According to RPBE harmonic vibrations, the Pd-terminated Pd/Cu bilayer on Ru(0001) at 190 °C and an imposed strain ε = −0.2% has an atop M–CO stretch frequency of 376 cm⁻¹.
At the RPBE harmonic vibrations level, the Pt-terminated Pt/Re bilayer on Rh(111) at 150 °C and an imposed strain ε = +1% shows an atop M–CO stretch frequency of 441 cm⁻¹ and a C–O stretching mode of atop-bound CO of 2058 cm⁻¹.